Calculated properties

YNi₂Pt₃ (space group Cmmm) by r2SCAN (remark: doubtful: it includes the strain energy of another functional's geometry) → energy of mixing from YNi5 and YPt5 in the P6/mmm structure -97.80 meV/atom